compound; system; method; remark; surface stress along the cell's 5.06 Å edge (positive if tensile) [N/m]; surface stress perpendicular to the cell's 5.06 Å edge (positive if tensile) [N/m]; magnitude of the shear surface stress along the cell's 5.06 Å edge [N/m]
unsupported 6-cation-layer Hf0.5Zr0.5O2 (100) slab cleaved from the antipolar Pbca phase; indexed on a 10.0 × 5.2 × 5.1 Å cell, Hf and Zr in alternate planes, with 3 H2O taken up on each face per 27 Å² cell; r2SCAN+rVV10; not checked against measurements; -1.30; -1.50; 0.19